Within r²SCAN+U, double perovskite TiCoLa2O6 is found to have an electron density of states mass of 12 m_e, an effective density of conduction states at 300 K of 1e+21 per cm³, a distance to the next conduction band of its spin of 0.00 eV, a hole mass of 7.6 m_e, a hole density of states mass of 11 m_e and an effective density of valence states at 300 K of 9.5e+20 per cm³.